tetragonal Hf4NiAl [P4/mcc], neutral Ni monovacancy, 24-atom cell, μi = μi(pure element) | r2SCAN+rVV10 | formation energy 2.4 eV
rhombohedral La6IrCoPt2 [R3], neutral La-on-Pt antisite (next to 1 Ir and 6 La), 30-atom cell, μi = μi(pure element) | r2SCAN | formation energy 3.5 eV
SrCu2Al3 [Cmcm], neutral Al vacancy (7-fold site), 24-atom cell, from the pure elements | optPBE-vdW (remark: doubtful: it includes the strain energy of another functional's geometry) | formation energy 1.5 eV
cubic Ti2Ir6B [Fm-3m], neutral Ir monovacancy, 36-atom cell, μi = μi(pure element) | HSE06 (remark: doubtful: it includes the strain energy of another functional's geometry) | formation energy 2.5 eV
orthorhombic NbTi5Si6 [Immm], neutral C interstitial, 24-atom cell, μi = μi(pure element) | r2SCAN | formation energy 1.7 eV
trigonal K2GeF6 [P-3m1], neutral K monovacancy, 27-atom cell, μi = μi(pure element) | SevenNet-0 (machine-learned potential) | formation energy 5.4 eV
cubic MoNi7 [Fm-3m], neutral Ni-on-Mo antisite, Ni-rich environment, 32 atoms per supercell | SevenNet-0 (machine-learned potential) | formation energy 0.2 eV
hexagonal LuCuO2 [P63/mmc], neutral He interstitial, 32-atom cell, μi = μi(pure element) | HSE06 | formation energy 0.9 eV